Calculated properties

Q: What does G0W0 with the Bethe-Salpeter equation (from r2SCAN) give for KAuS [#62]?
A: The lowest G₀W₀-BSE excitation energy at Q = 0 is 3.24 eV and the calculated binding energy of the exciton associated with the optical gap is 0.61 eV.

Q: What does G0W0 with the Wannier-Mott model (from r2SCAN) give for wurtzite AlP [#186] (remark: with the binding by the Wannier-Mott model)?
A: The lowest G₀W₀-BSE excitation energy at Q = 0 is 3.54 eV.

Q: What does G0W0 with the Bethe-Salpeter equation (from r2SCAN) give for KMoOCl<sub>5</sub> [#12]?
A: The lowest G₀W₀-BSE excitation energy at Q = 0 is 1.31 eV and the lowest singlet exciton binding energy based on G0W0 quasiparticle energies is 1.33 eV.

Task: estimate the G0W0 with the Bethe-Salpeter equation (from r2SCAN) result for K<sub>2</sub>MgH<sub>4</sub> [#139].
Answer: lowest G₀W₀-BSE excitation energy at Q = 0 5.69 eV and calculated binding energy of the exciton associated with the optical gap 0.83 eV